Compound & Space group & System & Functional & Remark & Energy above its best site at the step [eV] \\
\hline
Ir & Fm-3m & O atom adsorption on the (111) surface, unreconstructed vicinal (332), close-packed B-type steps (triangular microfacet), terrace width 12.5 Å, one O per 8.1 Å of step length, O in an fcc site at the step, bound to 2 step-edge and 1 terrace Ir & DFT (PBEsol) & not checked against measurements; on a coarse k-mesh; may be a saddle & 0.34 \\